Q: What does transition-state theory on r²SCAN+rVV10 give for the reaction [C4H12NSi]* + Mo(C6H6)2 → [C4H12NSi]Mo(C6H6)* + C6H6 at a full inhibitor layer of bis(dimethylamino)dimethylsilane (bound by SiMe2(NMe2)2 + H* → SiC4H12N* + C2H7N; 2.1 per nm²) on amorphous SiO$_2$ with 4.1 OH/nm² (10 Pa gas pressure, 1.45 nm² cell) (remark: not checked against measurements; a structure isn't fully relaxed; from a constrained structure, not a true saddle; one patch of a glass that a learned potential made; the slab has a lower form; with estimated vibrations)?
A: The log10 of the net rate per site in s⁻¹, ignoring competing reactions (150 °C) is -19.9, the log10 of the net rate per site in s⁻¹, ignoring competing reactions (250 °C) is -15.5 and the log10 of the net rate per site in s⁻¹, ignoring competing reactions (350 °C) is -12.5.